| compound | space group | functional | magnetic moment [μB per atom] |
|---|---|---|---|
| orthorhombic indium(III) sulfide | Imm2 | HSE06 hybrid DFT | 0.0 |
| monoclinic MgMn2N2 | C2/m | r2SCAN meta-GGA | 0.0 |
| monoclinic K2CuNbS4 | C2 | r2SCAN meta-GGA | 0.0 |
| monoclinic Pd2PtH2 | Cc | r2SCAN meta-GGA | 0.0 |
| chalcopyrite BeGeN2 | - | r2SCAN meta-GGA | 0.0 |
| OsCu2Be3 | P-3m1 | r2SCAN meta-GGA | 0.0 |
| Sb3AsO2S4 | P1 | r²SCAN+D4 | 0.0 |
| monoclinic Ac2MgHfO6 | P21/c | r2SCAN meta-GGA | 0.0 |
| triclinic NaNbBr3Cl5 | P1 | r²SCAN+rVV10 | 0.0 |
| Li2SiP2 | Cc | r²SCAN+rVV10 | 0.0 |
| cubic SrPtBe | P213 | r2SCAN meta-GGA | 0.0 |
| VRu3C | Pm-3m | r2SCAN meta-GGA | 0.2 |